Calculated properties

ZnAl₂SnO₆ in P3̄m1 was studied in rVV10, where its formation energy from the elements equals -2.26 eV/atom.
Within r²SCAN+SOC, Ca5Mg in P-6m2 is found to have a formation energy from the elements of 0.04 eV/atom.
Within DFT-r2SCAN, ordered Ta₀.₅Nb₀.₅N in Pmc2₁ is found to have a formation energy from the elements of -0.94 eV/atom.
Within MACE-MPA-0 (machine-learned potential), Ba₃Bi₂O₈ in R3̄m is found to have a formation energy from the elements of -1.88 eV/atom.
AlRh₂Si in P4/mmm was studied in rSCAN, where its formation energy from the elements equals -0.83 eV/atom.
SrCaAuZn in Amm2 was studied in DFT (LDA), where its formation energy from the elements equals -0.52 eV/atom.
Within DFT (LDA), KTaF₆ (potassium hexafluorotantalate) in Fm3̄m is found to have a formation energy from the elements of -3.53 eV/atom.
MgY₂Cu in P4mm was studied in DFT-r2SCAN, where its formation energy from the elements equals -0.03 eV/atom.
Within SCAN, fluorite-type PtIn₂ is found to have a formation energy from the elements of -0.69 eV/atom.
CuGe₄SSe₄ in R3m was studied in WC (remark: doubtful: it includes the strain energy of another functional's geometry), where its formation energy from the elements equals -0.23 eV/atom.
Within DFT-r2SCAN, BaSrCd₂F₈ in Cm is found to have a formation energy from the elements of -3.29 eV/atom.
Ir₂PdGa₃ in P4/mmm was studied in MACE-MPA-0 (machine-learned potential), where its formation energy from the elements equals -0.45 eV/atom.
Within vdW-DF-cx, Y₂Ti₂SiGe in Imma (remark: doubtful: it includes the strain energy of another functional's geometry) is found to have a formation energy from the elements of -0.74 eV/atom.
Ga₃Sb₂ in P3̄m1 was studied in DFT-r2SCAN, where its formation energy from the elements equals 0.06 eV/atom.
Within DFT-PBEsol, La2PAs in R-3m is found to have a formation energy from the elements of -1.55 eV/atom.
K₂PbF₆ (potassium hexafluoroplumbate) in P3̄m1 was studied in SevenNet-0 (machine-learned potential), where its formation energy from the elements equals -2.39 eV/atom.
In₃Al₂N₂P₃ in R3m was studied in PET-OMAD-S (machine-learned potential), where its formation energy from the elements equals -0.24 eV/atom.
LaIrCu in Imma was studied in MACE-MPA-0 (machine-learned potential), where its formation energy from the elements equals -0.48 eV/atom.
BeMn₃Se₄ in Cm was studied in DFT-PBEsol, where its formation energy from the elements equals -0.39 eV/atom.
Within PET-OMat-S (machine-learned potential), TaTi₃Si₄ in Pmm2 is found to have a formation energy from the elements of -0.44 eV/atom.
Within DFT-PBEsol, InSiCN in P3m1 is found to have a formation energy from the elements of -0.12 eV/atom.
Within AM05, Nb₂MoPt in Fm3̄m is found to have a formation energy from the elements of -0.21 eV/atom.
Mn2Pb in P63/mmc was studied in DFT-r2SCAN (remark: doubtful), where its formation energy from the elements equals 0.21 eV/atom.
Ca₃AlGa₂Si₂NbO₁₄ in C2 was studied in DFT-r2SCAN, where its formation energy from the elements equals -3.00 eV/atom.